r2SCAN meta-GGA predicts that β-BW ((001)-plane biaxial strain: +2.4%) has a DOS near E_F (about ±0.2 eV) of 0.421 states/eV per atom, a Fermi velocity averaged over the Fermi surface of 6.565 10⁵ m/s, an energy difference ΔE with respect to the unstrained lattice of 21.55 meV/atom and a direction-averaged in-plane stress σ_ip (positive for tension) of 13.02 GPa.
DFT (PBEsol) predicts that Ti2IrAl5 (C2/m) has a DOS near E_F (about ±0.2 eV) of 0.536 states/eV per atom.
DFT (PBEsol) predicts that Fe6GeSn (P4/mmm) has a DOS near E_F (about ±0.2 eV) of 0.820 states/eV per atom, a degree of spin polarisation around E_F of -28.27 %, a maximum spin magnetic moment on a single atom of 2.598 μ_B, a magneto-crystalline anisotropy energy per atom (positive values indicate an easy axis) of -0.013 meV/atom, a MAE per unit volume (positive for easy-axis anisotropy) of -0.173 MJ/m³ and an orbital moment m_orb of the most strongly magnetic element of 0.044 μ_B.
LAK predicts that HNiTe2 (Pmn21) has a DOS near E_F (about ±0.2 eV) of 0.264 states/eV per atom.
DFT-LDA gives Te3As4 (R-3m) (remark: doubtful: the average over energy may be far from the value at the Fermi level itself, and can even change the other way) a DOS near E_F (about ±0.2 eV) of 0.084 states/eV per atom.
r2SCAN meta-GGA gives B3W2 (Imm2) a DOS near E_F (about ±0.2 eV) of 0.250 states/eV per atom.
HSE06 hybrid DFT predicts that MoReS6Ti (P3m1) (constrained to the TiMoReSe6 lattice) (remark: doubtful) has a DOS near E_F (about ±0.2 eV) of 0.271 states/eV per atom, a degree of spin polarisation around E_F of 35.58 % and a maximum spin magnetic moment on a single atom of 0.185 μ_B.
DFT-LDA gives TaPdTe4 (Cm) (+0.5% biaxial strain in the (100) plane) a DOS near E_F (about ±0.2 eV) of 0.556 states/eV per atom.
r2SCAN+D3(BJ) predicts that MoS4Ti (P-6m2) ((0001)-plane biaxial strain: +1%) has a DOS near E_F (about ±0.2 eV) of 0.304 states/eV per atom, an energy difference ΔE with respect to the unstrained lattice of 2.633 meV/atom and a direction-averaged in-plane stress σ_ip (positive for tension) of 2.450 GPa.
TPSS gives MoP (P63/mmc) ((0001)-plane biaxial strain: +1%) a DOS near E_F (about ±0.2 eV) of 0.426 states/eV per atom and a Fermi velocity averaged over the Fermi surface of 5.856 10⁵ m/s.
r2SCAN meta-GGA gives N2NbTa (Imm2) a DOS near E_F (about ±0.2 eV) of 0.042 states/eV per atom.
HSE06 hybrid DFT gives AgSbTl2 (Amm2) a DOS near E_F (about ±0.2 eV) of 0.254 states/eV per atom.
HSE03 predicts that Co2Cu3Pt2 (C2/m) (+1.5% biaxial strain in (001), no Poisson relaxation) has a DOS near E_F (about ±0.2 eV) of 0.330 states/eV per atom, a degree of spin polarisation around E_F of -27.53 % and a maximum spin magnetic moment on a single atom of 2.356 μ_B.
HLE17 predicts that Co2Ge3Hf3W (Amm2) has a DOS near E_F (about ±0.2 eV) of 0.554 states/eV per atom.
vdW-DF2 gives BePSbSn (Cc) (constrained to the BeSnPAs lattice) a DOS near E_F (about ±0.2 eV) of 0.024 states/eV per atom.
DFT-LDA gives WC (P63/mmc) (on the lattice of WN) a DOS near E_F (about ±0.2 eV) of 0.283 states/eV per atom.
r2SCAN+SOC predicts that Ni7CuN2 (P4/mmm) has a DOS near E_F (about ±0.2 eV) of 0.949 states/eV per atom, a maximum spin magnetic moment on a single atom of 1.057 μ_B and a highest atom-resolved orbital moment m_L in absolute value of 0.084 μ_B.
r2SCAN meta-GGA gives AsC2SeSn4 (P-6m2) a DOS near E_F (about ±0.2 eV) of 0.220 states/eV per atom.
BEEF-vdW gives Co2Ni3Pd3 (P2/m) a DOS near E_F (about ±0.2 eV) of 1.124 states/eV per atom, a degree of spin polarisation around E_F of -73.36 % and a maximum spin magnetic moment on a single atom of 1.849 μ_B.
MS-PBEl predicts that Al2NiRh (Imm2) (constrained to the NiAgAl2 lattice) has a DOS near E_F (about ±0.2 eV) of 0.633 states/eV per atom and a Fermi velocity averaged over the Fermi surface of 3.887 10⁵ m/s.
DFT (PBEsol) gives IrF4 (Fdd2) (at 2.5 GPa) a DOS near E_F (about ±0.2 eV) of 0.647 states/eV per atom and a degree of spin polarisation around E_F of -94.35 %.
DFT-LDA predicts that Cd3SeSn2Te4 (Imm2) has a DOS near E_F (about ±0.2 eV) of 0.220 states/eV per atom.
v2-sregTM predicts that AuCuSn (I4/mmm) ((001)-plane biaxial strain: +2%) has a DOS near E_F (about ±0.2 eV) of 0.319 states/eV per atom.
optPBE-vdW predicts that SrCu (P63/mmc) has a DOS near E_F (about ±0.2 eV) of 0.569 states/eV per atom.
SCAN+rVV10 gives Ag4MgTi (Cmmm) a DOS near E_F (about ±0.2 eV) of 0.421 states/eV per atom.
HSE06 hybrid DFT predicts that AgHfPd (I4mm) (under uniaxial strain of +0.5% in the [110] direction) has a DOS near E_F (about ±0.2 eV) of 0.257 states/eV per atom and a Fermi velocity averaged over the Fermi surface of 7.290 10⁵ m/s.
r2SCAN meta-GGA predicts that O3Sc4 (I4/mmm) (constrained to the Y4O3 lattice) has a DOS near E_F (about ±0.2 eV) of 0.793 states/eV per atom.
MVS predicts that Sr2Cd3ZnGa4 (P-4m2) (remark: doubtful) has a DOS near E_F (about ±0.2 eV) of 0.322 states/eV per atom.
AM05 predicts that OTiZr3 (Pm-3m) has a DOS near E_F (about ±0.2 eV) of 0.871 states/eV per atom.
DFT (PBEsol) predicts that AsCaHMn (P4/nmm) has a DOS near E_F (about ±0.2 eV) of 0.380 states/eV per atom, a degree of spin polarisation around E_F of -30.58 %, a G_Hill of 50.36 GPa, a Hill Young's modulus E_H of 122.9 GPa, an elastic stiffness coefficient c11 of 147.7 GPa and an elastic stiffness coefficient c12 of 62.95 GPa.
r2SCAN meta-GGA gives ZrV2C (Cmcm) a DOS near E_F (about ±0.2 eV) of 0.687 states/eV per atom.
MS2 gives Au2MnSn (Fm-3m) (under uniaxial strain of +1.5% in the [111] direction) a DOS near E_F (about ±0.2 eV) of 0.264 states/eV per atom, a Fermi velocity averaged over the Fermi surface of 9.063 10⁵ m/s, a degree of spin polarisation around E_F of -31.20 %, a maximum spin magnetic moment on a single atom of 3.989 μ_B, an energy difference ΔE with respect to the unstrained lattice of 0.968 meV/atom and a uniaxial stress (tension positive) of 1.180 GPa.